ordered Sn0.2Si0.8C (R3m, no. 160), -1.6% [0001] uniaxial strain by MACE-MPA-0 (machine-learned potential) => volume 11.5 Å³ per atom
Sn3SiO8 (P2/m), at 5 GPa by DFT (LDA) => calculated smallest direct gap 1.411 eV